DFT results

- BiSeCl (Pnma): r2SCAN+D3(BJ) crystallographic density D_x 6.405 g cm⁻³, average nearest-neighbour interatomic distance 2.817 Å, lattice constant a 7.141 Å, cell length b 4.020 Å, unit-cell edge length c 11.68 Å, average nearest-neighbor distance around Se (CN = 3) 2.802 Å
- SrPdSi₃ (I4mm), (100) facet, 10.7 Å thick film: DFT (PBEsol) surface energy per unit area 1.0 J/m2
- TiNiSi₄ (C2/m), neutral Ni-on-Si antisite (next to 3 Si and 4 Ti), supercell size: 36 atoms, reference: pure elements: hybrid DFT (HSE06) (remark: doubtful: it includes the strain energy of another functional's geometry) formation energy E_f 0.6 eV
- Cd₄ZnS₅, (010)-oriented slab, roughly 10 Å in thickness, a {110} face of the cubic parent, outermost sulfur substituted with oxygen: HSEsol electron affinity 4.1 eV
- Zr₃Se₂Te₄ (P3̄m1): r2SCAN+D3(BJ) lattice constant a 3.906 Å, unit-cell edge length c 19.74 Å
- wurtzite MgSe, Ir-on-Mg substitution, sublattice concentration 1/36: vdW-DF-cx computed largest energy gap near the Fermi level 0.643 eV, computed E_gap (HOMO-LUMO) 0.643 eV [expt.: undoped MgSe (zinc blende, F-43m): band gap 4.05 eV (300 K)]
- SrCu₂Se₂ (P3̄m1): DFT (PBEsol) ΔH_f -0.8 eV atom⁻¹
- InGaSe₂ (Pmma), Pb-on-In substitution, sublattice concentration 1/8: r2SCAN+D3(BJ) (remark: doubtful) total spin magnetic moment of the cell 0.111 μ_B, maximum local spin moment 0.014 μ_B
- Ag2S3 (Fdd2), (100) surface, 9.0 Å film: HISS electron affinity 4.5 eV
- PbMn₂I₆ (C2/m), two-dimensional crystal, number of layers: 1: rVV10 maximum local spin moment 4.534 μ_B
- Hf₂RuSi₂ (C2/m), neutral missing Ru atom, supercell size: 30 atoms, reference: pure elements: hybrid DFT (HSE06) (remark: doubtful: it includes the strain energy of another functional's geometry) formation energy E_f 2.7 eV
- La4Pd4Zn3Sn (Pm): SOGGA density of states within about 0.4 eV of the Fermi energy 0.580 states/eV per atom